Calculated properties

According to r²SCAN on r²SCAN+rVV10 geometries, intact adsorbed ZrCp(NMe2)3 on bare (010) surface of NiSi (space group Pnma, b < a and b < c) (coverage 0.44 per nm²) (remark: the thin slab distorts; the surface is metastable, as it has a lower form; partly dissociated, with a bond stretched by over 18%) has a surface work function in the presence of the adsorbate of 3.69 eV.